Computed values

We ran MACE-MPA-0 (machine-learned potential) on Al2InGaSe6 (R3, no. 146) (remark: without LO-TO splitting) and found that its highest zone-center phonon is 254 cm⁻¹.
We ran GGA-PBEsol on GeSi4C5 (I-4, no. 82) (on the lattice of SnSi4C5) (remark: doubtful) and found that its electron effective mass is 0.30 electron masses.
We ran rev-vdW-DF2 on GeSiCSn (Pmm2, no. 25) (at 8 GPa) and found that its density of states within about 0.2 eV of the Fermi level is 0.248 states/eV per atom and its mean Fermi velocity is 8.873 10⁵ m/s.
We ran SevenNet-0 (machine-learned potential) on Pb2TiSnO6 (Pmm2, no. 25) (+0.5% biaxial strain in the (001) plane) and found that its volume is 14 Å³ per atom.
When HfSnO4 (F-43m, no. 216) is calculated with GGA-PBE, the density is 3.331 g/cm³, the mean distance to the nearest neighbour is 1.937 Å, the lattice constant a is 8.964 Å and the mean distance from the Sn site to its 4 nearest neighbours is 1.946 Å.
We ran SevenNet-l3i5+D3(BJ) (machine-learned potential) on In4Te2SeS (P3m1, no. 156) (-4.5% biaxial strain in the (0001) plane) and found that its energy relative to the unstrained cell is 23.73 meV/atom and its mean in-plane stress, positive in tension is -2.683 GPa.
When Ge7Si (Amm2, no. 38) is calculated with r²SCAN, the volume is 23 Å³ per atom.
We ran GGA-PBE on inverse spinel magnesium gallate (Imma, no. 74) (-2.4% uniaxial strain along [010]) (remark: doubtful) and found that its hole mass (harmonic mean over directions) is 1.636 m_e.
We ran GGA-PBE on tetragonal indium monotelluride (I4/mcm, no. 140) (-0.75% uniaxial strain along [110]) and found that its energy relative to the unstrained cell is 0.278 meV/atom and its uniaxial stress, positive in tension is -0.228 GPa.
When YNi4C (P6/mmm, no. 191) is calculated with GGA-PBE, the largest spin moment on one atom is 0.000 μB.
We ran GGA-PBE on CaCdZn6S8 (P-42m, no. 111) and found that its static dielectric constant is 9.
We ran GGA-PBEsol on PtCd2Zn (P4/mmm, no. 123) and found that its volume is 17 Å³ per atom.
When KBiHf2O6 (Pmm2, no. 25) (+3% uniaxial strain along [010], other dimensions held) is calculated with r²SCAN, the calculated smallest direct gap is 3.662 eV.
When HfZrN2 (P4/mmm, no. 123) is calculated with GGA-PBEsol (remark: without LO-TO splitting), the highest zone-center phonon is 522 cm⁻¹.
When tetratantalum hafnium pentacarbide (Immm, no. 71) (-0.5% uniaxial strain along [001]) is calculated with GGA-PBEsol, the density of states within about 0.2 eV of the Fermi level is 0.264 states/eV per atom.
We ran B3LYP on GeSnO4 (Cmmm) and found that its calculated smallest direct gap is 3.073 eV.
When Sb2AsPO10 (C2) (-2.25% uniaxial strain along [001], other dimensions held) is calculated with revPBE+D3(BJ), the electron effective mass is 0.56 electron masses.
We ran GGA-PBE on SnSi7C8 (R3m) (-1% uniaxial strain along [0001]) and found that its mean transverse strain is 0.109 %.
When B2NP (P-6m2, no. 187) is calculated with r2SCAN+rVV10, the hole mass (harmonic mean over directions) is 0.121 m_e.
When WNi (P4/mmm, no. 123) (-1.6% biaxial strain in the (001) plane) is calculated with r²SCAN (remark: without LO-TO splitting), the highest zone-center phonon is 241 cm⁻¹.
When TlIn (Fd-3m, no. 227) is calculated with GGA-PBEsol (remark: doubtful: it includes the strain energy of another functional's geometry), the formation energy is 0.0 eV per atom.
We ran PET-OMat-S+D3(BJ) (machine-learned potential) on Al3P2As (Imm2, no. 44) (remark: without LO-TO splitting) and found that its highest zone-center phonon is 441 cm⁻¹.
When Ge3SiO8 (Immm, no. 71) is calculated with HSE, the calculated band gap is 3.8 eV.
We ran SevenNet-0 (machine-learned potential) on Ni4Hg3Si3 (Pm, no. 6) (remark: doubtful: it relaxed to a cell whose proportions differ from the given one's by over 8%) and found that its shear modulus (Hill average) is 18.93 GPa and its Young's modulus (Hill average) is 52.22 GPa.